* tetragonal K3TlF4 (I4/mmm): DFT-HSE06 net moment 0.00 μB per atom